Simulation summary

According to GGA-PBEsol, Ru2CaP2 [I4/mmm, #139] has a full-QHA αV/3 at room temperature (PBEsol) of 12.6 10⁻⁶/K and a PBEsol thermal expansion mode cancellation ratio −α_neg/α_pos at room temperature of 0.0 %.
At the GGA-PBEsol level, YPd2Ge2 [I4/mmm] shows a full-QHA αV/3 at room temperature (PBEsol) of 13.6 10⁻⁶/K and a fraction of the positive contribution to thermal expansion canceled by modes with negative Grüneisen parameters at room temperature (PBEsol) of 0.0 %.
At the GGA-PBEsol level, Ga7Zn4Ca3 [Immm, #71] shows a full-QHA αV/3 at room temperature (PBEsol) of 25.4 10⁻⁶/K, a PBEsol thermal expansion mode cancellation ratio −α_neg/α_pos at room temperature of 0.0 % and a mismatch of mean αL(300 K) with 21 × 10⁻⁶ K⁻¹ (DFT-PBEsol) of 1.2 10⁻⁶/K.
According to GGA-PBEsol, Ni3Si7P10 [Pmm2, #25] has a full-QHA αV/3 at room temperature (PBEsol) of 3.2 10⁻⁶/K and a PBEsol thermal expansion mode cancellation ratio −α_neg/α_pos at room temperature of 42 %.
According to PBEsol, fully quasi-harmonic, Pb3CaTe4 [Pm-3m, #221] has a full-QHA αV/3 at room temperature (PBEsol) of 18.8 10⁻⁶/K.
According to GGA-PBEsol, TiPrN2 [Pmmn, #59] has a full-QHA αV/3 at room temperature (PBEsol) of 8.4 10⁻⁶/K.
At the PBEsol, fully quasi-harmonic level, AlB2-type TaB2 [P6/mmm] shows a full-QHA αV/3 at room temperature (PBEsol) of 6.6 10⁻⁶/K. In experiments on TaB2 (P6/mmm), the linear thermal expansion coefficient is 8.2 10⁻⁶/K.
According to GGA-PBEsol, antiperovskite Sc3AlC [Pm-3m] has a full-QHA αV/3 at room temperature (PBEsol) of 7.7 10⁻⁶/K, a PBEsol thermal expansion mode cancellation ratio −α_neg/α_pos at room temperature of 0.0 % and a mean linear CTE mismatch vs 8 × 10⁻⁶/K (300–1000 K, PBEsol) of 0.5 10⁻⁶/K.